Calculated properties

formula & symmetry & method & result \\
\hline
WMoCl6 & R32 & r²SCAN+U+rVV10 & max. atomic moment 2.14 μB; μ_0M_s 0.00 T; energy by which FM order is favored over the best competing order -137 meV per magnetic atom \\
PtCuAl & P3̄m1, trigonal & r2SCAN & calculated band gap Eg 0.00 eV \\
MgNiSi₂ & C222₁, orthorhombic & r2SCAN & crystallographic density Dx 3.98 g/cm^3; atomisation energy per atom 4.20 eV per atom; total density of states (TDOS) at EF 0.268 per eV per atom \\
La₂Zn₆Ge₃ & P6̄2m, hexagonal & PBE & crystallographic density Dx 6.83 g/cm^3; energy relative to the most stable decomposition products -26 meV per atom; atomisation energy per atom 2.85 eV per atom; total density of states (TDOS) at EF 0.12 per eV per atom \\
FrRbHfF₆ & R3, rhombohedral & PBEsol & E_form -3.39 eV per atom \\
MgZr₂ & I4/mmm, tetragonal & r2SCAN & crystallographic density Dx 4.92 g/cm^3; energy relative to the most stable decomposition products -3 meV per atom; atomisation energy per atom 4.37 eV per atom; total density of states (TDOS) at EF 0.77 per eV per atom \\
MnSn₂O₆ & P4₂/mnm, tetragonal & r²SCAN+U & crystallographic density Dx 6.43 g/cm^3; energy relative to the most stable decomposition products 35 meV per atom \\
Na5Mn6Sb4P2 & I4/mmm & PBE & max. atomic moment 3.47 μB; μ_0M_s 0.00 T; absolute spin polarisation at the Fermi level 0.0 %; energy by which FM order is favored over the best competing order -273 meV per magnetic atom \\